(V_N + 2F) defect near the interface of SiO<sub>2</sub> on the polar surfaces of GaN, distance from interface 1 1.3 Å, within GaN, (0001) Ga-face in contact with SiO<sub>2</sub> by HISS (remark: one site in one model; a metastable level in HSE06; the same calculation in HSE06 missed its lab check) → ε(+1/0) − E<sub>VBM</sub>, GaN 3.55 eV, ε(0/-1) − E<sub>VBM</sub>, GaN 2.91 eV
interstitial H near the interface of Al2SiO5 on GaN(0001), 2.8 Å into the amorphous Al2SiO5 from interface 2, the N face, (000-1), of GaN against Al2SiO5, bonded to 1 O at charge +1, bonded to 1 Al at charge -1 by TASK (remark: one site in one model; a metastable level in HSE06; the same calculation in HSE06 missed its lab check) → ε(0/-1) − E<sub>VBM</sub>, GaN 0.90 eV
(V_N + H) near the interface of polar-oriented GaN with overlying Si<sub>3</sub>N<sub>4</sub>, distance from interface 1 3.9 Å, within GaN, (0001) Ga-face in contact with Si<sub>3</sub>N<sub>4</sub> by HSE06 (remark: one site in one model; a metastable level; this method missed its lab check) → ε(+1/0) − E<sub>VBM</sub>, GaN 1.80 eV
near-interface V_N–H defect in the Al<sub>2</sub>O<sub>3</sub>/GaN(0001) stack, distance from interface 2 6.2 Å, within GaN, (000-1) N-face in contact with Al<sub>2</sub>O<sub>3</sub> by HSE06 (remark: one site in one model; a metastable level; the passivant doesn't stay bonded at the defect; this method missed its lab check) → ε(+2/+1) − E<sub>VBM</sub>, GaN 2.44 eV